According to DFT-r2SCAN, a (101̄0)-oriented Rh₆Sn₅B₂ surface [No. 189] (terminated by Sn over Sn and 2 Rh) has an outward relaxation of surface Sn atoms relative to the slab center of 0.15 Å.
At the DFT-r2SCAN level, a (101)-oriented NdNi₂Sn₂ surface [No. 129] (terminated by Nd over NiSn) shows an E_surf of 1.31 J m⁻².
At the DFT-r2SCAN level, a (011̄5)-oriented Nb₂Ru₃Ge₂ surface [No. 160] (terminated by Nb over Ru and Ge) shows a workfunction of 3.83 eV.
According to r2SCAN with HSE06 band edges, Si vacancy in β-Y2Si2O7 [C2/m] (in the growth that favours it most) (remark: further charges may be stable) has a charge-state +1 formation energy (EF at the VB maximum) of 4.39 eV, a charge-state 0 formation energy (EF at the VB maximum) of 6.86 eV, a charge-state -1 formation energy (EF at the VB maximum) of 9.62 eV, a charge-state -2 formation energy (EF at the VB maximum) of 12.63 eV, a charge-state -3 formation energy (EF at the VB maximum) of 16.30 eV and a charge-state -4 formation energy (EF at the VB maximum) of 19.81 eV.
According to r2SCAN with HSE06 band edges, substitutional F on the O site (F(O)) in Cd₄OS₃ [No. 31] has a (0/+1) charge transition level above the VBM of 1.75 eV and a (0/+1) charge transition level below the CBM of 0.02 eV.
At the HSE06 on a learned potential's paths level, Baᵢ diffusion in rock-salt BaO (ion charge: 2, path: the easiest) shows an Em of 0.16 eV.
At the r2SCAN+rVV10 with HSE06 band edges level, Te on P's site in AgIn3P2Te2 [P-4m2] (in the growth that favours it most) shows a charge-state +1 formation energy (EF at the VB maximum) of -0.06 eV and a charge-state 0 formation energy (EF at the VB maximum) of 0.66 eV.
At the r2SCAN+rVV10 with HSE06 band edges level, a Mg vacancy (V(Mg)) in Cu₂MgGeTe₄ [No. 121] (in the growth that favours it most) (remark: further charges may be stable) shows a defect formation energy with EF halfway between the VBM and CBM of 0.68 eV.
According to r2SCAN+rVV10, SnSeS [No. 156] has an area-normalized exfoliation energy of 16.8 meV Å⁻², an E_exf of 68 meV per atom and a work function difference ΔΦ between the two faces of the monolayer of 0.30 eV.
According to DFT-r2SCAN, a (001)-oriented MgZn₂F₆ surface [No. 136] (terminated by ZnF₂ over MgF₂, from the bulk band edges) has an EA of 2.53 eV.
According to DFT-HSE06, substitutional O on the N site next to substitutional C on the N site (O(N)–C(N)) in beta-Si₃N₄ has a (+1/+2) charge transition level above the VBM of 0.66 eV, a (+1/+2) charge transition level below the CBM of 5.11 eV, a (0/+1) charge transition level above the VBM of 1.21 eV and a (0/+1) charge transition level below the CBM of 4.56 eV.
According to DFT-r2SCAN, substitutional Fe on the Ga site next to substitutional Ca on the Ga site (Fe(Ga)–Ca(Ga)) in GaN has a pair binding energy for Ca(Ga)[0] + Fe(Ga)[0] -> (Ca(Ga)–Fe(Ga))[0] (positive if bound) of 0.70 eV and a pair binding energy for Ca(Ga)[-1] + Fe(Ga)[0] -> (Ca(Ga)–Fe(Ga))[-1] (positive if bound) of 0.13 eV.
At the DFT-r2SCAN level, a (101̄0)-oriented Y₃Zr₃CuTe₂ surface [No. 189] (terminated by Y over Te) shows an outward relaxation of surface Y atoms relative to the slab center of -0.18 Å.
At the r2SCAN+rVV10 level, a (001)-oriented Sc₂Te₃ surface [No. 11] (terminated by Te over Sc) shows a scalar surface stress ½ Tr f (positive if tensile) of 0.2 N/m.
According to r2SCAN with HSE06 band edges, S vacancy in Cu2GaAlSe2S2 [C2] (in the growth that favours it most) has a defect formation energy with EF halfway between the VBM and CBM of 1.97 eV.
At the DFT-HSE06 level, the (0001) surface of ilmenite CdSnO3 [R-3] (ending in Cd over 3 O, from the bulk band edges) shows an EA of 4.32 eV.
At the DFT-r2SCAN level, a (101)-oriented Sr₂Pb₂EuCu₃O₈ surface [No. 123] (terminated by 0.5 O (out of CuO₂) over half a layer of Cu, CuO₁.₅ (out of CuO₂) and O) shows an outward relaxation of surface O atoms relative to the slab center of -0.43 Å.
According to DFT-r2SCAN, substitutional Sr on the Zr site next to substitutional Ga on the Zr site (Sr(Zr)–Ga(Zr)) in monoclinic ZrO₂ (remark: the host may rearrange around Ga_Zr–Sr_Zr(0); the host may rearrange around Ga_Zr–Sr_Zr(-1)) has a (-1/0) charge transition level above the VBM of 0.07 eV.
According to DFT-HSE06, Li on Ga's site next to Si on Ga's site in β-Ga2O3 [C2/m] has a pair binding energy for Li(Ga)[0] + Si(Ga)[+1] -> (Li(Ga)–Si(Ga))[+1] (positive if bound) of 0.46 eV, a pair binding energy for Li(Ga)[-1] + Si(Ga)[+1] -> (Li(Ga)–Si(Ga))[0] (positive if bound) of 0.69 eV and a pair binding energy for Li(Ga)[-2] + Si(Ga)[+1] -> (Li(Ga)–Si(Ga))[-1] (positive if bound) of 0.97 eV.
At the DFT-HSE06 level, a random alloy of InP0.489As0.511 [F-43m] shows a calculated band gap including spin-orbit coupling of 0.82 eV and a calculated band-gap bowing of 0.10 eV.
At the r2SCAN+rVV10 level, Ta2IrSe6 [C2/m] shows an area-normalized exfoliation energy of 21.3 meV Å⁻², an E_exf of 74 meV per atom, a N(EF) of the monolayer of 0.16 per eV per atom, a work function W of the 2D sheet of 4.40 eV and a vertical distance between the top and bottom atoms of a layer of 3.38 Å.
According to DFT-HSE06, a (111̄)-oriented Cu₂NiSiO₅ surface [No. 12] (terminated by Cu over Cu and O, from the bulk band edges) has a VBM depth below vacuum of 6.86 eV.
According to DFT-r2SCAN, a (023)-oriented LaAuOSe surface [No. 67] (terminated by Se over La) has a scalar surface stress ½ Tr f (positive if tensile) of -0.3 N/m.
At the DFT-r2SCAN level, a (110)-oriented L12 TiIr₃ surface [No. 221] (terminated by half a layer of Ir over TiIr) shows a scalar surface stress ½ Tr f (positive if tensile) of 1.9 N/m.